First-principles data

dissociation step *CHCCH(CH)O → *CHCHO + *CHC on the (100) facet of Rh by harmonic transition-state theory on rev-vdW-DF2 (remark: this method missed its lab check on barriers) => lg(k_fwd/s⁻¹) at 200 °C 7.5, lg(k_fwd/s⁻¹) at 300 °C 8.6, lg(k_fwd/s⁻¹) at 400 °C 9.4, log10(k_rev/s⁻¹) at 300 °C, per site at unit coverages -0.4
cleavage of SiH2I2* into SiH2I* and I* on the (111) face of Ni/Si-terminated NiSi predosed with 1.9 acac per square nanometre, 1.54 nm² cell, acac: acetylacetonate by harmonic transition-state theory on optB88-vdW//rev-vdW-DF2 (remark: the same calculation in rev-vdW-DF2 missed its lab check on clean surfaces' barriers; no saddle was found on the path) => lg(k_fwd/s⁻¹) at 200 °C 11.3, lg(k_fwd/s⁻¹) at 300 °C 11.7, lg(k_fwd/s⁻¹) at 400 °C 11.9, log10(k_rev/s⁻¹) at 300 °C, per site at unit coverages 1.5
reaction Ti(C6H6)2* → Ti(cyclo[CCHCHCHCHCH])(C6H6)* + H* on Si-terminated C54-TiSi2(111) precovered with 5.5 I per nm², supercell area of 1.82 nm² by harmonic transition-state theory on RPBE//rev-vdW-DF2 (remark: the barrier may be too low, as DFT didn't follow the whole path; may be too fast, as any rise to the separated fragments isn't counted; the reactant is unbound in this method, so this means little) => lg(k_fwd/s⁻¹) at 200 °C -4.7, lg(k_fwd/s⁻¹) at 300 °C -1.8, lg(k_fwd/s⁻¹) at 400 °C 0.3
step Mo(CH2CHCH2)4* + O* → Mo(CH2CHCH2)3(CH2CHCH)* + OH* on Mo(110) with a preadsorbed O coverage of 9.1 nm⁻², supercell area of 1.75 nm² by harmonic transition-state theory on rev-vdW-DF2 (remark: this method missed its lab check on clean surfaces' barriers; may be too fast, as any rise to the separated fragments isn't counted) => log10 of the forward rate constant in site⁻¹ s⁻¹ at 200 °C and unit coverages -0.2, log10 of the forward rate constant in site⁻¹ s⁻¹ at 300 °C and unit coverages 2.1, log10 of the forward rate constant in site⁻¹ s⁻¹ at 400 °C and unit coverages 3.8
CH3N* → CH2N* + H* on θ-CuAl2(101) (Al/Cu-terminated) by harmonic transition-state theory on rev-vdW-DF2 (remark: this method missed its lab check on barriers) => lg(k_fwd/s⁻¹) at 200 °C 0.0, lg(k_fwd/s⁻¹) at 300 °C 2.2, lg(k_fwd/s⁻¹) at 400 °C 3.8, log10(k_rev/s⁻¹) at 300 °C, per site at unit coverages 6.5
H scission step SiHOC(CH3)(CHC(CH3)(O))* → SiOC(CH3)(CHC(CH3)(O))* + H* on the (100) facet of Ir by harmonic transition-state theory on rev-vdW-DF2 (remark: this method missed its lab check on barriers; the barrier may be far too high, as the top wasn't joined to the reactant; no saddle, as the path falls straight to the products) => lg(k_fwd/s⁻¹) at 200 °C 8.4, lg(k_fwd/s⁻¹) at 300 °C 9.4, lg(k_fwd/s⁻¹) at 400 °C 10.0, log10(k_rev/s⁻¹) at 300 °C, per site at unit coverages 4.8
SiH3Cl(a) → SiH3(a) + Cl(a) on Si-terminated TaSi2(10-12) predosed to a coverage of 6.5 I atoms/nm², supercell area of 1.53 nm² by harmonic transition-state theory on RPBE//rev-vdW-DF2 (remark: the surface itself rearranges; an adsorbed state may be short-lived; the barrier may be far too high, as the path may not begin at the reactant's lowest pose; the search may have missed a lower arrangement of the layer; the reactant is unbound in this method, so this means little) => lg(k_fwd/s⁻¹) at 200 °C -18.9, lg(k_fwd/s⁻¹) at 300 °C -13.8, lg(k_fwd/s⁻¹) at 400 °C -10.3
the reaction AlH(CH3)2Cl* → Al(CH3)2Cl* + H* on Al/Ru-terminated RuAl(110) by harmonic transition-state theory on r2SCAN+rVV10//rev-vdW-DF2 (remark: the same calculation in rev-vdW-DF2 missed its lab check on barriers; the saddle is mainly another motion than the bond's breaking; the slab's lower magnetic state isn't used; further bonds break past the saddle) => lg(k_fwd/s⁻¹) at 200 °C 11.3, lg(k_fwd/s⁻¹) at 300 °C 11.5, lg(k_fwd/s⁻¹) at 400 °C 11.7, log10(k_rev/s⁻¹) at 300 °C, per site at unit coverages 6.7
reaction Ru(C6H6)(tmm)* → Ru(C6H6)* + tmm* on Ru(0001) precovered with 7.5 NH per nm², 1.59 nm² cell, tmm: trimethylenemethane by harmonic transition-state theory on RPBE//rev-vdW-DF2 (remark: the layer has a lower arrangement that the search missed; the barrier may be too high, as the path starts above the reactants' lowest state; may be too fast, as any rise to the separated fragments isn't counted; the reactant is unbound in this method, so this means little) => lg(k_fwd/s⁻¹) at 200 °C -11.2, lg(k_fwd/s⁻¹) at 300 °C -7.1, lg(k_fwd/s⁻¹) at 400 °C -4.3
reaction Ni(tmeda)(C2H5)Cl* → Ni(tmeda)(C2H4)Cl* + H* on Al-terminated NiAl(100), tmeda: tetramethylethylenediamine by harmonic transition-state theory on r2SCAN+rVV10//rev-vdW-DF2 (remark: the same calculation in rev-vdW-DF2 missed its lab check on barriers; a bond is so stretched that an adsorbate may be little more than its pieces; a pose with a barely broken bond is lower; the path may rise further; only an estimate, as no saddle converged) => lg(k_fwd/s⁻¹) at 200 °C 11.5, lg(k_fwd/s⁻¹) at 300 °C 11.8, lg(k_fwd/s⁻¹) at 400 °C 12.1
the reaction ScCp3* → ScCp2* + (Cp)* on Al/Sc-terminated Al3Sc(111) precovered with 2.5 CH3CH(CH2)CH3 per nm², 2.03 nm² cell by harmonic transition-state theory on r2SCAN+rVV10//rev-vdW-DF2 (remark: the same calculation in rev-vdW-DF2 missed its lab check on clean surfaces' barriers; the barrier may be too high, as the path starts above the reactants' lowest state; only an estimate, as no saddle converged; may be too fast, as any rise to the separated fragments isn't counted) => lg(k_fwd/s⁻¹) at 200 °C 5.3, lg(k_fwd/s⁻¹) at 300 °C 6.5, lg(k_fwd/s⁻¹) at 400 °C 7.4
the reaction Co(acac)3* → Co(acac)2* + acac* on Si-terminated CoSi2(111) precovered with 6.1 H per nm², 1.49 nm² cell, acac: acetylacetonate by harmonic transition-state theory on optB88-vdW//rev-vdW-DF2 (remark: the same calculation in rev-vdW-DF2 missed its lab check on clean surfaces' barriers; DFT didn't follow the whole path; may be too fast, as any rise to the separated fragments isn't counted) => lg(k_fwd/s⁻¹) at 200 °C 5.6, lg(k_fwd/s⁻¹) at 300 °C 7.2, lg(k_fwd/s⁻¹) at 400 °C 8.2, log10 of the reactive sticking probability at 300 °C, assuming no blocking by the layer -6.4
the reaction AlH(N(CH3)2)* → Al(N(CH3)2)* + H* on Al/Cu-terminated η2-CuAl(001) (axes b < c < a) by harmonic transition-state theory on RPBE//rev-vdW-DF2 => lg(k_fwd/s⁻¹) at 200 °C 4.8, lg(k_fwd/s⁻¹) at 300 °C 6.2, lg(k_fwd/s⁻¹) at 400 °C 7.3, log10(k_rev/s⁻¹) at 300 °C, per site at unit coverages 8.6
CH3C(CH3)OH* dissociation to CH3C(CH3)O* + H* at the (111) surface of platinum by harmonic transition-state theory on r2SCAN+rVV10//rev-vdW-DF2 (remark: the same calculation in rev-vdW-DF2 missed its lab check on barriers) => lg(k_fwd/s⁻¹) at 200 °C 6.0, lg(k_fwd/s⁻¹) at 300 °C 7.1, lg(k_fwd/s⁻¹) at 400 °C 7.9, log10(k_rev/s⁻¹) at 300 °C, per site at unit coverages 5.5
the reaction C2H5* → C2H4* + H* on Mo/Si-terminated tetragonal MoSi2(110) by harmonic transition-state theory on r2SCAN+rVV10//rev-vdW-DF2 (remark: the same calculation in rev-vdW-DF2 missed its lab check on barriers) => lg(k_fwd/s⁻¹) at 200 °C 7.0, lg(k_fwd/s⁻¹) at 300 °C 8.0, lg(k_fwd/s⁻¹) at 400 °C 8.7, log10(k_rev/s⁻¹) at 300 °C, per site at unit coverages 5.0